Simulation summary

monoclinic MgNi2O4 (C2/m), neutral F_i, 28-atom simulation cell | r²SCAN | density of electronic states g(E) within roughly 0.4 eV on either side of the Fermi level 0.160 states/eV per atom | degree of spin polarisation around EF 98.88 % | total spin moment ms of the cell 7 Bohr magnetons | maximum local spin moment 0.901 Bohr magnetons
rhombohedral ordered Ag3In0.5Al0.5 (R-3), Cd_In, on 1 of 4 sublattice sites | GGA-PBEsol | density of electronic states g(E) within roughly 0.4 eV on either side of the Fermi level 0.273 states/eV per atom
monoclinic In3NPSb (Cm), neutral P_N (site 2 of 2), 36-atom simulation cell | r²SCAN | density of electronic states g(E) within roughly 0.4 eV on either side of the Fermi level 0.112 states/eV per atom
monoclinic ordered Sn0.2Ge0.8 (C2/m), Sb_Sn, on 1 of 6 sublattice sites | DFT-LDA | density of electronic states g(E) within roughly 0.4 eV on either side of the Fermi level 0.218 states/eV per atom
hexagonal ScGaAl (P-6m2), Zn_Ga, on 1 of 12 sublattice sites | r²SCAN | density of electronic states g(E) within roughly 0.4 eV on either side of the Fermi level 0.346 states/eV per atom
MgMoRh2 (P4/mmm), neutral Rh-on-Mo antisite, 32-atom cell | HISS | density of electronic states g(E) within roughly 0.4 eV on either side of the Fermi level 0.449 states/eV per atom
Mg8Ag2In (Imm2) | optB86b-vdW | density of electronic states g(E) within roughly 0.4 eV on either side of the Fermi level 0.344 states/eV per atom
tetragonal La2Rh4ZnGa3 (P-4m2), neutral V_Ga (4-fold site), 30-atom simulation cell | HISS (remark: doubtful: the cell's symmetry or starting geometry may have kept it from a lower structure) | density of electronic states g(E) within roughly 0.4 eV on either side of the Fermi level 0.345 states/eV per atom
trigonal HfPdSi (P31m) | WC | density of electronic states g(E) within roughly 0.4 eV on either side of the Fermi level 0.428 states/eV per atom
trigonal TaNb3W2C3 (P3m1), neutral W_Nb (site 3 of 3), 36-atom simulation cell | HSE | density of electronic states g(E) within roughly 0.4 eV on either side of the Fermi level 0.313 states/eV per atom
rhombohedral V4Mo3 (R-3m), neutral Vac_V (site 2 of 2), 28-atom simulation cell | r2SCAN+D3(BJ) | density of electronic states g(E) within roughly 0.4 eV on either side of the Fermi level 0.957 states/eV per atom
epsilon-FeSi-type nickel monosilicide, Sn_Si, Sn doping level: 25% | HSE | density of electronic states g(E) within roughly 0.4 eV on either side of the Fermi level 0.290 states/eV per atom
orthorhombic Mg5In (Cmmm), neutral Mg_In, 36-atom simulation cell | DFT-LDA | density of electronic states g(E) within roughly 0.4 eV on either side of the Fermi level 0.420 states/eV per atom
trigonal Ca3AuSn3Ge2 (P31m) | r2SCAN+SOC | density of electronic states g(E) within roughly 0.4 eV on either side of the Fermi level 0.377 states/eV per atom
tetragonal La2Ir3CuP4 (P-4m2) | HISS | density of electronic states g(E) within roughly 0.4 eV on either side of the Fermi level 0.314 states/eV per atom
LaNiIn (P31m), Pd substituting for Ni (6-fold site), 1 in 9 | r²SCAN | density of electronic states g(E) within roughly 0.4 eV on either side of the Fermi level 0.687 states/eV per atom
cubic MgLa7 (Fm-3m), neutral V_La (next to 12 La), 32-atom simulation cell | r2SCAN+SOC | density of electronic states g(E) within roughly 0.4 eV on either side of the Fermi level 1.293 states/eV per atom
trigonal Ti3AgS6 (P-31c), Br_S, on 1 of 24 sublattice sites | TM | density of electronic states g(E) within roughly 0.4 eV on either side of the Fermi level 0.510 states/eV per atom
TiV5Sb2 (P-4m2), In substituting for Sb, 1 in 8 | r²SCAN | density of electronic states g(E) within roughly 0.4 eV on either side of the Fermi level 1.086 states/eV per atom
Mg14InBi (P4/mmm), neutral In-on-Mg antisite (site 3 of 5), 32-atom cell | SOGGA | density of electronic states g(E) within roughly 0.4 eV on either side of the Fermi level 0.416 states/eV per atom
orthorhombic CaAu2Al (Pnma) | vdW-DF2 | density of electronic states g(E) within roughly 0.4 eV on either side of the Fermi level 0.361 states/eV per atom
L12 Fe3Pt (Pm-3m) | HSE12 (remark: doubtful: the cells may be in different spin or electronic states, so their differences needn't come from the stated change) | density of electronic states g(E) within roughly 0.4 eV on either side of the Fermi level 0.551 states/eV per atom | degree of spin polarisation around EF -71.59 %
tetragonal W2Ag2CuAl3 (P4mm) | optB86b-vdW | density of electronic states g(E) within roughly 0.4 eV on either side of the Fermi level 0.602 states/eV per atom
La2AgSi3 (P-6m2), neutral La vacancy, 24-atom cell | GGA-PBEsol | density of electronic states g(E) within roughly 0.4 eV on either side of the Fermi level 0.608 states/eV per atom
orthorhombic FeCoNi (Pnma) | HSE | density of electronic states g(E) within roughly 0.4 eV on either side of the Fermi level 0.437 states/eV per atom | degree of spin polarisation around EF -52.22 % | maximum local spin moment 3.161 Bohr magnetons
orthorhombic USeTe (Pnma) | GGA-PBEsol | density of electronic states g(E) within roughly 0.4 eV on either side of the Fermi level 2.082 states/eV per atom | degree of spin polarisation around EF 92.38 % | maximum local spin moment 1.918 Bohr magnetons
tetragonal ZrV2Ge2 (P4/mbm) | MS-PBEl | density of electronic states g(E) within roughly 0.4 eV on either side of the Fermi level 0.584 states/eV per atom
hexagonal SrRh6Ge3Si (P-6m2) | HSE | density of electronic states g(E) within roughly 0.4 eV on either side of the Fermi level 0.282 states/eV per atom
monoclinic ordered Sn0.4Si0.6 (Cm) | HSE (remark: doubtful: the average over energy may be far from the value at the Fermi level itself, and can even change the other way) | density of electronic states g(E) within roughly 0.4 eV on either side of the Fermi level 0.029 states/eV per atom
Ca3Pt6B2Si (C2/m), neutral Ca vacancy (16-fold site), 36-atom cell | HSE | density of electronic states g(E) within roughly 0.4 eV on either side of the Fermi level 0.260 states/eV per atom
Heusler TiCo2Ga, Zr_Ti, on 1 of 8 sublattice sites | GGA-PBEsol | density of electronic states g(E) within roughly 0.4 eV on either side of the Fermi level 0.579 states/eV per atom | degree of spin polarisation around EF 38.19 % | total spin moment ms of the cell 7.899 Bohr magnetons | maximum local spin moment 0.587 Bohr magnetons
β1-Cu3Al (Fm-3m), Pt_Al, on 1 of 8 sublattice sites | GGA-PBEsol | density of electronic states g(E) within roughly 0.4 eV on either side of the Fermi level 0.267 states/eV per atom